compound, symmetry, functional, volume [A^3/atom]
Al9Mn2Ba, C2/c, DFT (PBE), 19.3